Simulation summary

Zr2VTiSi4 (space group Pm); HSE06; mean density of states in a window of roughly ±0.2 eV centred on E$_{F}$ 0.333 states/eV per atom
Ti$_{4}$BC$_{3}$ (space group Cm, No. 8); r²SCAN; mean density of states in a window of roughly ±0.4 eV centred on E$_{F}$ 0.335 states/eV per atom; Γ-point frequency of the computational cell's topmost phonon branch 686.5 cm⁻¹
SnGe$_{6}$Pb (space group R3m, No. 160); HSE06; E$_{f}$ 0.16 eV/atom
TaRhSn (space group F-43m), +4.5% biaxial strain in the (001) plane, other dimensions held; PBE0; calculated smallest direct gap 2.411 eV
Ru$_{2}$Cu (space group P-6m2, No. 187); PET-OMat-S (machine-learned potential); E$_{f}$ 0.19 eV/atom
Na2Hg2TeSe (space group C2/m); optPBE-vdW; average volume per atom 32.0 A^3/atom
Mg$_{2}$Ge$_{2}$PSb$_{3}$ (space group C2, No. 5); PET-OMAD-S (machine-learned potential); B$_{0}$ 46 GPa
Sr2Ag2AsPO8 (space group Amm2), -1% uniaxial strain along [010]; PBEsol; ΔE vs. the undeformed cell 0.438 meV per atom; axial stress under uniaxial loading (tensile positive) -0.970 GPa
NaLaYAg (space group P4mm, No. 99); HSE06 (remark: doubtful: it includes the strain energy of another functional's geometry); E$_{f}$ 0.00 eV/atom
In$_{2}$Ga$_{5}$P$_{3}$As$_{4}$ (space group R3m, No. 160); r²SCAN; average volume per atom 23.2 A^3/atom
CaFeOS (space group P21), +2.4% biaxial strain in the (100) plane; PBEsol+DMFT; largest local d moment surviving at long times in the paramagnet 3.801 μB; maximum instantaneous local moment of a d shell 3.830 μB
MgCd$_{4}$Hg$_{3}$Se$_{8}$ (space group P3m1, No. 156), at the lattice parameters of MgCd$_{4}$Hg$_{3}$S$_{8}$; HISS; calculated smallest direct gap 1.336 eV
InAl$_{4}$SbAs$_{4}$ (space group R3m, No. 160); PBEsol (remark: without LO-TO splitting); highest optical phonon frequency at Γ 372 cm⁻¹
Sr$_{2}$ScTaO$_{6}$ (space group P4/mmm, No. 123); WC; average volume per atom 13.1 A^3/atom
Sr$_{3}$InO (space group Pm-3m, No. 221), at the lattice parameters of Ba$_{3}$InO; LDA+U; calculated band-gap energy 0.00 eV
CoNi$_{3}$ (space group R-3m, No. 166); PET-OMat-S (machine-learned potential); E$_{f}$ 0.00 eV/atom